At the PBE+U level, Ni2Bi3O7 (space group Cmc21) shows a formation energy of -1.4 eV/atom.

At the r²SCAN level, C5 Hf2 Si3 (space group P3m1, #156) shows a formation energy of -0.2 eV/atom.

At the PBE+U level, As1 Cr3 F12 (space group Im-3m, #229) shows a formation energy of -2.8 eV/atom.

At the PBE+D3(BJ) level, Se5 Te1 Zr3 (space group P3m1, #156) shows a formation energy of -1.3 eV/atom.

At the GGA-PBEsol level, Cu1 In2 P1 (space group Cmcm, #63) shows a formation energy of 0.0 eV/atom.

According to GGA-PBE, Br6 P1 Tl3 (space group Fm-3m, #225) has a formation energy of -0.7 eV/atom.

At the r²SCAN level, C1 Ge1 Pb2 (space group P3m1, #156) (remark: doubtful: it includes the strain energy of another functional's geometry) shows a formation energy of 1.0 eV/atom.

At the GGA-PBE level, Bi1 Sn1 (space group P63/mmc, #194) shows a formation energy of 0.1 eV/atom.